First-principles data

Within HSE06, oxygen-vacancy–fluorine complex near the interface of an amorphous Al₂O₃ film on amorphous SiO₂ (0.6 Å from interface 1 on the amorphous Al₂O₃ side) (remark: one site in one model; a metastable level; includes a wider rearrangement of the stack; this method missed its lab check) is found to have a (0/-1) charge transition level above the a-Al₂O₃ VBM of 3.70 eV.